First-principles data

PBEsol+DMFT run on Cs2FeNiC6N6 (Fm-3m) finished: max. long-lived d moment (PM state) = 1.778 μB, largest instantaneous d-shell magnetic moment = 1.854 μB
r2SCAN+D3(BJ)-ATM+SOC run on TiNb3C2N2 (I4/mmm), neutral C-on-N antisite, 32-atom cell, from the pure elements finished: formation energy = 1.1 eV
r2SCAN run on InGa4AlSb6 (Cm, monoclinic), neutral vacancy on the Sb sublattice (site 1 of 4), 36 atoms/cell finished: average nearest-neighbor outward relaxation at the defect site = -0.243 Å, maximum host-atom displacement Δr_max = 0.947 Å
r2SCAN run on ZrIrCoZn (F-43m, cubic) (remark: doubtful: a missing or small moment may come from starting with too little spin, or none) finished: N(E) within ~0.4 eV of E_F = 0.346 states/eV per atom
r2SCAN run on Ta5VCN5 (P3m1, trigonal), W-for-vanadium substitution, 1 out of 4 finished: N(E) within ~0.4 eV of E_F = 0.222 states/eV per atom
HSE06 run on Cd6S2Se3Te (Cm, monoclinic), As-for-Se substitution (site 2 of 3), 1 out of 9 (remark: doubtful) finished: total spin moment m_s of the cell = 0.250 μB, maximum spin magnetic moment on a single atom = 0.038 μB
vdW-DF-cx run on GaBP2 (P3m1, trigonal), Si-for-B substitution (site 2 of 2), 1 out of 8 (remark: doubtful: it includes the strain energy of another functional's geometry) finished: substitutional energy = 0.4 eV
r2SCAN run on Sr5Au2Ga (Fmmm, orthorhombic), neutral vacancy on the Sr sublattice (9-fold site), 32 atoms/cell finished: N(E) within ~0.4 eV of E_F = 0.691 states/eV per atom
PBEsol run on Hf2Ge (I4/mcm, tetragonal) finished: N(E) within ~0.2 eV of E_F = 0.406 states/eV per atom
r2SCAN run on CoPS (P21/c), (100) surface, 10.7 Å film finished: mean nearest-neighbour distance = 2.160 Å, film thickness (nucleus to nucleus) = 9.006 Å, minimum atomic pair distance r_min = 2.130 Å
WC run on InSeO3F (P-1) finished: conduction-band effective mass = 0.67 m_0
PET-OMAD-S (machine-learned potential) run on Ru3P2 (P-3m1, trigonal), neutral vacancy on the P sublattice, supercell of 30 atoms, under phosphorus-rich conditions finished: formation energy = 4.0 eV